First-principles data

According to harmonic transition-state theory on RPBE//rev-vdW-DF2, the reaction AlH3(N(CH3)3)* → AlH2(N(CH3)3)* + H* on Al/Ni-terminated NiAl(110) precovered with 3.0 Me-amd per nm² (1.64 nm² cell, Me-amd: N,N'-dimethylacetamidinate) (remark: getting through the layer probably has a higher barrier; may be too fast, as any rise to the separated fragments isn't counted) has a common logarithm of the reaction probability per surface collision from the gas phase at 300 °C, layer blocking not included of -28.1. At the transition-state theory with Eckart tunneling on CCSD(T)//ωB97X-D3(BJ) level, the reaction of SiH₂I₂ with SiH₂Cl₂ to form SiH₂ISiHCl₂ and HI in the gas phase (remark: not checked against measurements; its basis overbinds saddles with such heavy atoms, so the barrier is probably too low) shows a log₁₀ of the second-order rate constant (cm³ molecule⁻¹ s⁻¹) in the infinite-pressure limit at 100 °C of -45.4, a log₁₀ of the second-order rate constant (cm³ molecule⁻¹ s⁻¹) in the infinite-pressure limit at 200 °C of -38.9, a log₁₀ of the second-order rate constant (cm³ molecule⁻¹ s⁻¹) in the infinite-pressure limit at 300 °C of -34.6 and a log₁₀ of the second-order rate constant (cm³ molecule⁻¹ s⁻¹) in the infinite-pressure limit at 400 °C of -31.5. According to PBEsol on HSE06 geometries, Ca on Y's site next to F on O's site in cubic Y2O3 (space group Ia-3) (charge +1, spin 1/2, on the Y site with 6 O at a mean 2.28 Å, about C1 symmetry) has a N↑ − N↓ summed over all Ca atoms of 0.00 electrons, a N↑ − N↓ summed over all F atoms of 0.00 electrons, a N↑ − N↓ summed over all O atoms of 1.02 electrons and a N↑ − N↓ summed over all Y atoms of -0.02 electrons. According to LAK on r²SCAN geometries, a Ga atom (bonded to 5 O; 3.99 Å from the defect) at an O vacancy holding one H (charge +1; as H on metal; the missing O was bonded to 1 Ga and 2 Zn; nearest metals Ga at 1.8 Å, Zn at 1.9 Å, Zn at 2.1 Å, Zn at 2.9 Å and Ga at 3.3 Å) in a-InGaZnO (In:Ga:Zn = 2:1:3) (remark: such values missed their lab check; a learned potential made the glass) has a ⁷¹Ga quadrupolar coupling constant C_Q of 17.7 MHz. According to PBEsol ΔSCF on r²SCAN geometries, a pair made of an yttrium-for-lanthanum substitution and an oxygen vacancy in hexagonal La₂O₃ (space group P-3m1) (charge -2, on the O site with 6 La at 2.73 Å, atom: Y with 5 O at 2.22 to 2.53 Å, part of the defect) (remark: such values missed their lab check, which had only other elements; less sure, as charge may have moved towards the hole) has an Y 3d core-level shift with respect to Y_La in the 0 charge state of -1.35 eV. At the RPBE//r²SCAN+rVV10 level, the reaction AlCl3(g) → AlCl2* + Cl* (dissociative adsorption; AlCl2 goes to the Al adatom and Cl to the Al rest atom) at an adatom and the nearest rest atom (bare Al and bare Al) on clean Al-adatom AlN(0001)-(2×2) surface (lateral cell area of 1.00 nm²) (remark: r2SCAN+rVV10 missed its lab check on barriers; a barrierless path may exist; a lower path may exist; one fragment hasn't reached its own site; other bonds change too; the saddle may be that of another motion) shows a reverse activation barrier Ea(rev) of 0.32 eV. According to DFT-HSE06, a pair made of a lanthanum-for-zirconium substitution and the hydrogen interstitial in ordered Hf₀.₅Zr₀.₅O₂ (space group Pc) (polar orthorhombic phase, Hf and Zr in alternate (001) planes, charge +1, spin 1/2, about C1 symmetry, nucleus: Zr with 7 O at 2.02 to 2.27 Å, 2.12 Å from the atom with the most spin) (remark: a lower, rearranged state exists) has a CQ(⁹¹Zr) of 36.8 MHz, an electric field gradient asymmetry parameter of 0.78, a spin density integrated over the atom's Voronoi cell of -0.013 electrons, an integrated s spin density inside the atomic PAW sphere of -0.003 electrons and a d-orbital spin population in the atom's PAW sphere of -0.010 electrons. According to r²SCAN+rVV10, a single yttrium atom on the (111) face of gold has a shortest interatomic distance to Au at the equilibrium adsorption site (lowest in energy) of 2.68 Å, a zad − z_top(clean) at the lowest-energy site of 1.86 Å, a Bader charge in the ground-state adsorption site of 1.71 e, an adatom spin moment magnitude (Hirshfeld) at the preferred adsorption site of 0.00 Bohr magnetons and an energy of the hcp hollow relative to the fcc hollow of -0.067 eV.